Calculated properties

monoclinic ClGa (space group C2/m), atomically thin sheet, 3 layers / HSE06+D3 / E$_{vac}$ − E$_{VBM}$: 5.09 eV